- reaction Ni(iPr-dad)2* → Ni(CH3CH(CH3)NCHCHNC(CH3)CH3)(iPr-dad)* + H* on Al/Ni-terminated NiAl(110) precovered with 21.9 Ni per nm², 1.64 nm² cell, iPr-dad: 1,4-diisopropyl-1,4-diazabutadiene: RPBE//rev-vdW-DF2 (remark: it binds differently on the clean surface) ETS(covered) − ETS(clean), both relative to the gas phase 0.26 eV
- amorphous ternary oxide containing indium and zinc in a mole ratio of 2 to 1, In atom (bonded to 6 O; 3.30 Å from the defect) at interstitial H (charge +1; as a hydroxyl; nearest metals In at 2.6 Å, In at 2.7 Å, In at 2.7 Å, Zn at 2.8 Å and In at 2.9 Å): r2SCAN meta-GGA (remark: not checked against measurements; a learned potential made the glass; includes a lasting rearrangement of the glass; without the cell's charged background, about 0.2 eV higher per unit of positive charge; with the core hole its sign may differ) initial-state In 1s core-level binding energy shift relative to the In average in the defect-free film -0.20 eV, initial-state indium 1s core-electron binding energy minus that of the same atom without the defect -0.03 eV
- the reaction Rh(hfac)(CO)2* → Rh(hfac)(CO)* + CO* on Rh(211) precovered with 4.5 Si per nm², 1.78 nm² cell, hfac: hexafluoroacetylacetonate: harmonic transition-state theory on r²SCAN+rVV10//rev-vdW-DF2 (remark: the same calculation in rev-vdW-DF2 missed its lab check on clean surfaces' barriers; DFT didn't follow the whole path; the slab's lower magnetic state isn't used; may be too fast, as any rise to the separated fragments isn't counted) decadic logarithm of the forward rate coefficient in s⁻¹ at 200 °C 10.5, decadic logarithm of the forward rate coefficient in s⁻¹ at 300 °C 11.0, decadic logarithm of the forward rate coefficient in s⁻¹ at 400 °C 11.4, log₁₀ of the surface reaction probability per collision from the gas phase at 300 °C 0.0
- dissociation step *Ru(CH2CHCHCH2)(CO)3 → *Ru(CO)3 + *CH2CHCHCH2 on H/Ru(0001) with 10.1 H atoms per nm² already on the surface, 1.59 nm² cell: harmonic transition-state theory on optB88-vdW//rev-vdW-DF2 (remark: the same calculation in rev-vdW-DF2 missed its lab check on clean surfaces' barriers; a ligand is bound by another atom than usual; the barrier may be too high, as the path starts above the reactants' lowest state; the search may have missed a lower arrangement of the layer; no saddle was found on the path; may be too fast, as any rise to the separated fragments isn't counted) decadic logarithm of the forward rate coefficient in s⁻¹ at 200 °C 6.2, decadic logarithm of the forward rate coefficient in s⁻¹ at 300 °C 7.7, decadic logarithm of the forward rate coefficient in s⁻¹ at 400 °C 8.8
- a-SiC:H with 42 at.% H (modeled as Si40C44H60), reaction Si-CH3 + HBr → Si-Br + CH4 of one molecule with one Si-CH3 bond, at one 1.89 Å bond picked as typical, with the attacked Si bonded to 4 C, and the leaving C to 3 H and 1 Si at angles of 111°, 111° and 112° to the bond: transition-state theory on r²SCAN+rVV10 (remark: not checked against measurements; the glass is a bond-switching model; may be several orders of magnitude too high; no tunnelling or back reaction) log10 of the first-order rate constant in s⁻¹ at 25 °C for a molecule adjacent to the bond 0.8, lg r at 25 °C (reaction frequency r per bond in s⁻¹, gas uptake equilibrated at 1 bar) -21.7
- monoclinic HfO2 (space group P21/c), La on Hf's site next to Si on Hf's site, charge -1, C1 symmetry, local vibrational mode: the 3rd highest of 3: r2SCAN meta-GGA (remark: the structure may be metastable in r2SCAN; may lie within the host's longitudinal optical band) squared amplitude of the normalised mass-weighted eigenvector on one O atom at a distance of 1.67 Å from the defect Si 0.29, mode kinetic energy fraction on the defect Si 0.24, squared amplitude of the normalised mass-weighted eigenvector on one O atom at a distance of 1.66 Å from the defect Si 0.17
- SiH2Cl2* → SiHCl2* + H* on Cl-precovered, Si-terminated NiSi2(111) (8.7 Cl/nm²), 1.15 nm² cell: rev-vdW-DF2 (remark: this method missed its lab check on clean surfaces' barriers; the surface itself rearranges; an adsorbed state may be short-lived) ETS − E(separately adsorbed products) 0.98 eV
- β-Si3N4(0001) with 6.0 OH and 6.0 NH per nm², etch step (*N)SiF3 + HCl(g) → *NH + SiClF3(g) (HCl breaking the last Si-N back bond; once the site has reacted with 2 HF), 1.50 nm² cell: rev-vdW-DF2//r²SCAN+rVV10 (remark: r2SCAN+rVV10 missed its lab check on barriers; a higher saddle may lie on the way; a proton is already shared or passed in the adsorbed state; other bonds change too; the reference surface relaxed to a lower form; the surface is metastable, as it has a lower form) reaction barrier measured from the adsorbed initial state 1.39 eV
- sphalerite-type GaN with Sr and Hf occupying 8.33% and 8.33% of the cation sublattice, respectively, stress-free, one quasi-random Ga40Sr4Hf4N48 cell: r²SCAN+rVV10 (remark: not checked against measurements) energy referenced to the wurtzite polymorph 28.7 meV per formula unit
- amorphous oxide with a metal composition of In:Ga:Zn = 2:1:2, 10 non-hydroxyl O atoms (those within 4 Å of the defect) at interstitial H (charge +1; as a hydroxyl; nearest metals Zn at 2.4 Å, In at 2.7 Å, In at 2.7 Å, In at 2.8 Å and Zn at 2.9 Å): r2SCAN meta-GGA (remark: not checked against measurements; a learned potential made the glass; without the cell's charged background, about 0.2 eV higher per unit of positive charge) mean initial-state ΔEB(O 1s) relative to the same atoms with no defect -0.14 eV
- amorphous ternary oxide containing indium and zinc in a mole ratio of 1 to 2, O atom (neighbours Zn at 1.94 Å (which has 5 O), In at 2.08 Å (6 O), In at 2.08 Å (5 O); 3.18 Å from the defect) at an O vacancy holding one H (charge -1; as H on metal; the missing O was bonded to 3 Zn; nearest metals Zn at 1.7 Å, Zn at 1.7 Å, Zn at 2.8 Å, Zn at 3.1 Å and In at 3.1 Å): HSE06 on r²SCAN geometries (remark: such values missed their lab check; a learned potential made the glass; it may ionize in a larger cell; metals trap two of the electrons, and in HSE06 such forms are almost never as stable as charge +1; includes a lasting rearrangement of the glass) C_Q (e²qQ/h) of ¹⁷O 4.80 MHz, electric field gradient asymmetry parameter 0.38
- gas-phase dissociative electron attachment e⁻ + TeCl(OtBu) → TeCl⁻ + OtBu: r²SCAN-D4//ωB97X-D3(BJ) (remark: not checked against measurements) thermodynamic threshold (T = 0 K) -0.06 eV
- Ta2AlC (space group P63/mmc), Ni atom occupying a C lattice site: r2SCAN meta-GGA magnetic moment on the Ni atom 0 μB, defect relaxation volume 12.2 Å³, minimum Ni-Ta distance 2.31 Å
- Cl-decorated V_N near the interface between Al2O3 and Al0.25Ga0.75N(0001), 1.5 Å into the Al0.25Ga0.75N from interface 1, the Ga face, (0001), of Al0.25Ga0.75N against Al2O3: HSE06 hybrid DFT (remark: one site in one model; the defect moves or rebonds away from this site; not checked against measurements) E_bind of Cl (isolated-atom reference, positive = stable against loss of the atom), same charge +2 with and without the atom 2.21 eV, E_bind of Cl (isolated-atom reference, positive = stable against loss of the atom), same charge +1 with and without the atom 0.29 eV, E_bind(Cl) (isolated-atom reference, exothermic positive, EF at midgap of Al0.25Ga0.75N) 1.92 eV, binding energy relative to an isolated Cl atom with the Fermi level at the conduction band minimum of Al0.25Ga0.75N (positive = bound) 0.70 eV
- bare monoclinic ZrO2(-111), C atom (bonded to H and 2 C; one of 4 alike) of intact adsorbed MgCp2, coverage 0.75 per nm²: PBEsol ΔSCF on r²SCAN+rVV10 geometries (remark: not checked against measurements; partly dissociated, with a bond stretched by over 18%) ΔBE(C 1s) vs. C bonded to H, 2 C and Mg in MgCp2(g) -0.94 eV
- the reaction MoCp(CO)2(NO)* → Mo(cyclo[CCHCHCHCH])(CO)2(NO)* + H* on Mo(110) precovered with 11.4 O per nm², 1.75 nm² cell: RPBE//rev-vdW-DF2 (remark: the layer rearranges into a higher form than its reference, and a lower one may exist; the layer has a lower arrangement that the search missed) Ea from the adsorbed reactant 1.28 eV
- wurtzite AlN, Ge–Ti complex (Ge_{Al}–Ti_{Al}), charge +1, spin 1/2, about Cs symmetry, nucleus: Al with 4 N at 1.88 to 1.91 Å, 3.02 Å from the atom with the most spin: HSE06 hybrid DFT (remark: the isotropic part lacks core polarization) isotropic ²⁷Al HFCC 21.0 MHz, b(²⁷Al) = (A∥ − A_iso)/2 0.93 MHz
- (Ga, P) co-doped monoclinic Hf0.5Zr0.5O2 (P21/c) with 6.25% Ga and 6.25% P on the cation sites, stress-free, one quasi-random Hf14Zr14Ga2P2O64 cell: HSE06 hybrid DFT mean static relative permittivity at constant strain 19.7, lowest principal clamped static permittivity ε^S 16.0, intermediate principal static κ at fixed strain 20.2, largest principal static dielectric constant at fixed strain 22.7
- nitrided SiO2 on Si(001), Si atom (bonded to 2 N at 1.64 to 1.74 Å and 2 Si at 2.36 to 2.38 Å; bonded to the added N; 1.2 Å into the Si from the interface) at a regular Si-Si bond with added N (charge 0; spin moment 1 μB; 1.2 Å into the Si from the interface) in a stack: HSE06 hybrid DFT (remark: one small model of the interface) q_Si (IAO, ground state) 0.87 e
- gaseous ZnMe2(SMe2), name: (dimethyl sulfide)dimethylzinc: binary-encounter-Bethe (BEB) theory on G0W0 levels//ωB97X-D3(BJ) (remark: not checked against measurements) 10 eV total electron ionisation (EI) cross-section 0.356 Å², 12 eV total electron ionisation (EI) cross-section 1.12 Å², 15 eV total electron ionisation (EI) cross-section 3.21 Å², 20 eV total electron ionisation (EI) cross-section 7.41 Å², 30 eV total electron ionisation (EI) cross-section 13.4 Å², 50 eV total electron ionisation (EI) cross-section 18.3 Å²
- Mo(NH)(CO)4* dissociation to Mo(NH)(CO)3* + CO* on β-Mo2N(001) (Mo/N termination): rev-vdW-DF2 (remark: this method puts whole depositions too far uphill) ΔEr (each adsorbed species calculated separately) -0.40 eV
- amorphous oxide with a metal composition of In:Ga:Zn = 1:4:1, O atom (bonded to 2 Ga and 1 Zn; 3.61 Å from the defect) at an O vacancy holding two H (charge 0; as two H on metals; the missing O was bonded to 2 Ga and 1 Zn; nearest metals Ga at 1.8 Å, Ga at 2.4 Å, Zn at 2.6 Å, Ga at 3.0 Å and Ga at 3.6 Å): HSE06 on r²SCAN geometries (remark: such values missed their lab check; a learned potential made the glass; includes a lasting rearrangement of the glass) C_Q (e²qQ/h) of ¹⁷O 5.78 MHz
- clean (110) surface of InAs, surface In atom (bonded to 3 As, and to O of the adsorbate; 0.6 Å below the adsorbate-free surface's top heavy atom; one of 2 alike) beside the adsorbed product of the step MoO2Cl2 → MoO2Cl* + Cl*, coverage 0.64 per nm²: PBEsol ΔSCF on r²SCAN+rVV10 geometries (remark: its lab check passed, but had no case like this; its calibration, in a metal, may not carry over; the product may have lower forms) In 3d5/2 binding energy (referenced to the vacuum level of the adsorbate-free surface, calibrated to one measured line) 448.99 eV
- clean (110) surface of GaAs, surface Ga atom (bonded to 3 As, and to N of the adsorbate; 0.2 Å below the adsorbate-free surface's top heavy atom) beside intact adsorbed SiH(NMe2)3, coverage 0.74 per nm²: r²SCAN ΔSCF on r²SCAN+rVV10 geometries (remark: its lab check passed, but had no case like this) Ga 2p3/2 CLS relative to the substrate component 0.08 eV, initial-state Ga 2p3/2 chemical shift referenced to the substrate signal -0.19 eV, Ga 2p3/2 final-state shift vs. the substrate line 0.27 eV
- CoAl (space group Pm-3m), Ar bound to the Al vacancy, Ar next to 8 Co and 6 Al, including the vacancy's formation, Ar taken from Ar gas, removed Al referred to the pure element: r2SCAN meta-GGA (remark: not checked against measurements; run without spin, though r2SCAN would give the crystal moments) dissolution energy neglecting zero-point vibrations 10.31 eV, dissolution energy including zero-point vibrational energy 10.34 eV
- one scandium atom on an unsupported, defect-free monolayer of GaSe: HSE06+rVV10 on r²SCAN+rVV10 geometries (remark: the same calculation in r2SCAN+rVV10 missed its lab check; may not be converged; a lower state that displaces an atom of the sheet isn't counted) E_sheet + E_free atom − E_sheet+atom at the most stable site 2.19 eV
- As vacancy near the pseudomorphic Al0.25Ga0.75As/GaAs(001) interface, 9.2 Å into the GaAs from interface 1, at a site bonded to 4 Ga: HSE06 hybrid DFT (remark: one site in one model; the defect moves or rebonds away from this site) net spin magnetic moment in charge state -3 0.00 μB, shortest Ga–Ga internuclear distance across the vacancy with defect charge q = -3 2.41 Å
- monoclinic Ga2O3, Pb atom occupying a Ga lattice site, octahedral Ga site, charge +1: HSE06 hybrid DFT minimum principal value of the onsite force-constant tensor Φii of the lead atom 20.0 eV/Å², Pb self-force constant in the principal direction of intermediate stiffness 27.6 eV/Å², largest eigenvalue of the on-site force-constant matrix of Pb 32.2 eV/Å²
- bilayer of GaSe-type GaInS2 (S-Ga-In-S from the bottom) on SnSe2 in AbC AbbA stacking, sites lettered from the bottom, anions in capitals, strained to a common lattice: optB86b-vdW (remark: not checked against measurements; sensitive to the choice of valence shells) interlayer spacing d (between the facing atomic planes) 3.026 Å
- Al2O3-on-silicon system with (001) substrate orientation, Si atom (bonded to 1 H at 1.51 Å, 1 O at 1.67 Å and 2 Si at 2.35 to 2.37 Å; bonded to the added H; 0.5 Å into the Si from the interface) at an O vacancy with added 2 H (charge 0; 0.2 Å into the Si from the interface) in a stack: PBEsol ΔSCF on HSE06 geometries (remark: atoms' shifts narrowly missed their lab check; one small model of the interface; includes a wider rearrangement of the stack; the frozen core made Si's shifts 12% too large in test molecules) Si 2p core-level shift (CLS) referenced to the same atom in the defect-free cell -1.10 eV, initial-state part of the defect-induced Si 2p BE shift (same atom, with vs. without the defect) -1.04 eV, Si 2p ΔBE, final-state part (with defect minus without, same atom) -0.06 eV
- the gas-phase dissociative ionization e⁻ + MgCp(OtBu) → MgCp + OtBu⁺ (rearranged) + 2 e⁻: B2GP-PLYP-D3(BJ)//ωB97X-D3(BJ) (remark: not checked against measurements) thermodynamic threshold (T = 0 K) 10.03 eV
- 3C-GaP, Li atom occupying a Ga lattice site, charge -1, spin 1/2, about C3v symmetry, nucleus: P with 3 Ga at 2.34 Å and 1 Li at 2.54 Å, with the most spin: HSE06 hybrid DFT spin density integrated over the atom's Voronoi cell 0.443 electrons, integrated s spin density inside the atomic PAW sphere 0.011 electrons, atomic p spin population ρp (PAW sphere) 0.255 electrons